Simulation summary

* Ag5I4Cl in R3m: HSE theoretical direct band gap 2.21 eV, theoretical energy gap including spin-orbit interaction 1.94 eV, theoretical minimum direct band gap with spin-orbit coupling 1.94 eV
* LaMo2F11 in Ibam: HSE theoretical direct band gap 2.91 eV
* Ca2TmBiO6 in R3: r²SCAN (remark: 4f levels left out) theoretical direct band gap 2.91 eV, theoretical energy gap including spin-orbit interaction 2.73 eV, theoretical minimum direct band gap with spin-orbit coupling 2.92 eV
* FrReCl6 in C2/c: HSE theoretical direct band gap 0.94 eV
* KCa2YBr8 in P2/m: HSE theoretical direct band gap 5.20 eV, theoretical energy gap including spin-orbit interaction 5.08 eV
* SrMgBr4 in P2/m: HSE theoretical direct band gap 4.86 eV, theoretical energy gap including spin-orbit interaction 4.77 eV
* KCa2PuO6 in R3: HSE theoretical direct band gap 3.46 eV
* NiSO3·6H2O in R3: HSE theoretical direct band gap 5.70 eV
* ZrVI6 in P-31m: r2SCAN+U+rVV10 theoretical direct band gap 1.69 eV, theoretical energy gap including spin-orbit interaction 1.57 eV
* Pt2SeS3 in C2/m: HSE theoretical direct band gap 1.84 eV, theoretical energy gap including spin-orbit interaction 1.47 eV, theoretical minimum direct band gap with spin-orbit coupling 1.85 eV
* NiVO4 in Cm: r2SCAN+U theoretical direct band gap 0.63 eV
* goethite (FeO(OH)): GW (G0W0 from r2SCAN) theoretical direct band gap 2.82 eV, theoretical energy gap including spin-orbit interaction 2.82 eV, QP renormalization factor Z_VBM 0.66, quasiparticle weight at the conduction band minimum 0.63